Simulation summary

Task: estimate the v2-sregTM result for NiZr2SbP in P63/mmc, hexagonal ((0001) biaxial strain, ε = +2.4%).
Answer: electronic density of states near the Fermi level (within about 0.2 eV) 0.483 states/eV per atom

Task: estimate the LDA result for MoNb2Te6 in C2/m, monoclinic ((100) biaxial strain, ε = +1%) (remark: doubtful).
Answer: electronic density of states near the Fermi level (within about 0.2 eV) 0.346 states/eV per atom

Q: What does PBEsol give for InB4N5 in Imm2, orthorhombic?
A: The lowest optical phonon frequency at Γ (imaginary shown as negative) is 158.6 cm⁻¹, the E_onset (α = 10 μm⁻¹) is 4.023 eV, the reflectance R at λ = 589 nm is 18.37 %, the 589 nm refractive index is 2.500, the 589 nm extinction coefficient is 0.003 and the 193 nm refractive index is 2.744.

Task: estimate the r2SCAN result for Au6Al in R-3 (at 20 GPa) (remark: doubtful: two programs disagree under PBEsol).
Answer: 193 nm refractive index 1.706

Task: estimate the r2SCAN+SOC result for FePdAs in P4/nmm.
Answer: net magnetization 0.93 μB/atom

Task: estimate the PET-MAD-S 1.6 (machine-learned potential) result for Sr5LaN4 in C2/m (remark: without LO-TO splitting).
Answer: highest phonon wavenumber at q = 0 (without LO–TO splitting) 428 cm⁻¹

Task: estimate the PET-OMat-S (machine-learned potential) result for Ni2Nb in Fd-3m, cubic.
Answer: volume per atom 13.0 Å3/atom

Q: What does PBEsol give for In3LiP2Te2 in P-4m2, tetragonal?
A: The lowest optical phonon frequency at Γ (imaginary shown as negative) is 34.58 cm⁻¹.